Computed values

HSE06 run on 2H-niobium disulfide, Ge_S defect, 25% Ge finished: density of states within about 0.4 eV of the Fermi energy = 0.404 states/eV per atom
optB86b-vdW run on Ti3Ge2 [P4/mbm, #127], Vac_Ti^0 defect (4-fold site), 30-atom cell finished: density of states within about 0.4 eV of the Fermi energy = 0.821 states/eV per atom
r²SCAN run on TaCo2 [Fd-3m] finished: density of states within about 0.4 eV of the Fermi energy = 1.005 states/eV per atom, DOS spin polarization near E_F = 1.35 %, maximum local spin moment = 1.397 μ_B
r²SCAN run on CuAg3Sb4 [Cm] finished: density of states within about 0.4 eV of the Fermi energy = 0.412 states/eV per atom
HISS run on La3YSb4 [Cmmm] finished: density of states within about 0.4 eV of the Fermi energy = 0.070 states/eV per atom
HSEsol run on Ba2AgZn4Ge3 [P-4m2], In substituting for Ag, 1 in 4 finished: density of states within about 0.4 eV of the Fermi energy = 0.241 states/eV per atom
HSE06 run on CoGaSn [F-43m], Cu substituting for Ga, 1 in 8 finished: density of states within about 0.4 eV of the Fermi energy = 0.472 states/eV per atom
HSE06 run on SrVCoP2 [I-4m2, #119], Mn_Co defect, 1 in 5 finished: density of states within about 0.4 eV of the Fermi energy = 0.286 states/eV per atom, DOS spin polarization near E_F = 26.04 %, net μ_spin per cell = 18.63 μ_B, maximum local spin moment = 3.567 μ_B